Simulation summary

When β-MoGe2 (I4/mmm) (+3% uniaxial strain along [100]) is calculated with MS2, the calculated bandgap is 0.00 eV. Experimentally, unstrained MoGe2 (phase not stated) has a band gap of 0 eV (metallic, no gap).